* cubic SmBiV2O8 (I4132): r2SCAN V/N 14 A^3/atom
* Rb2ZrBr6 (Fm-3m): r2SCAN+rVV10 frequency of the lowest-lying optical mode -9 cm⁻¹, highest Γ-point phonon frequency including LO–TO splitting 264 cm⁻¹
* Bi2NiMnO6 (R3): r2SCAN+U, averaged at 300 K average effective mass of holes 2.92 m_e
* monoclinic CoPS (P2/m): r2SCAN (remark: the magnetic order is undecided) magnetic moment per atom 0.0 μB per atom
* cubic KIrPbH6 (F-43m): r2SCAN magnetic moment per atom 0.0 μB per atom
* Y4HgCl12 (C2/m): r2SCAN+rVV10 V/N 25 A^3/atom
* orthorhombic Rb2CdTiSe4 (Fddd): r2SCAN with independent particles and HSE06's gap ε∞ (IPA) 4.52, Abbe number Vd 10.1, polarization anisotropy of the absorption onset 0.13 eV, theoretical maximum solar cell efficiency for a film 500 nm thick 2.5 %, absorption coefficient at 589 nm 0.00 per μm
* tetragonal Li2PtAu (I4/mmm): r2SCAN+rVV10 calculated density 12.19 g/cc, energy relative to the most stable decomposition products 27 meV per atom, atomisation energy per atom 3.81 eV/atom, density of states at the Fermi level 0.25 per eV per atom
* monoclinic HgIn2Sn2 (P21/m): r2SCAN+rVV10 width of the spectral range with hyperbolic behavior 0.00 eV, metric chroma (C*) 1, L* value 93, CIE a* 0.00, CIE 1976 colour parameter b* 1, minimum ħω_p over polarizations 5.10 eV
* tetragonal PbTe2F10 (P-4m2): r2SCAN+rVV10 interlayer sliding barrier 23.17 meV Å⁻², interlayer sliding barrier (at the harder gap if there are two) 23.17 meV Å⁻²
* hexagonal Zr6CoAs2 (P-62m): r2SCAN ħω_p (r²SCAN) 3.25 eV, 300 K resistivity of 8-nm-wide square nanowires calculated with the r²SCAN functional 35.9 uOhm cm, electrical resistivity due to phonon scattering at 77 K, calculated with Ziman's formula and the r2SCAN functional 10.00 uOhm cm, phonon-limited temperature coefficient of resistivity α (r2SCAN, 300 K) 0.359 % per K, Drude relaxation time at 300 K (r2SCAN) 7.5 fs, ρ_max/ρ_min over crystal directions in r2SCAN 3.83
* tetragonal CuZn2GaTe4 (P-42m): HSE06 enthalpy of formation -0.5 eV/atom
* ZnWO4 (P2/c): r2SCAN+D4 calculated direct gap Eg^dir 3.34 eV
* tetragonal SrCu2O2 (I41/amd), temperature: 300, bands: hse06, carriers: holes, doping: 19: r2SCAN's bands fitted to HSE06's (with spin-orbit coupling) E_CBM − E_VBM of the bands used (HSE06+SOC) 3.13 eV
* hexagonal SmLuO3 (P63cm): r2SCAN enthalpy of formation -3.8 eV/atom
* tetragonal ZrAsTe (P4/nmm): r2SCAN+rVV10 width of the spectral range with hyperbolic behavior 0.46 eV, metric chroma (C*) 4, L* value 76, CIE a* -1, CIE 1976 colour parameter b* 4, minimum ħω_p over polarizations 1.48 eV